Formula & Space group & System & Method & Remark & Energy of formation [eV] \\
\hline
ZrTiHf2C2N2 & P4/mmm & neutral vacant Ti site, 32-atom cell, μi = μi(pure element) & PET-MAD-S 1.6 (machine-learned potential) & - & 4.32 \\
Cd3Hg3Se2Te4 & P3m1 & neutral vacant Hg site (site 1 of 3), 36-atom cell, μi = μi(pure element) & PW91 & doubtful: it includes the strain energy of another functional's geometry & 1.93 \\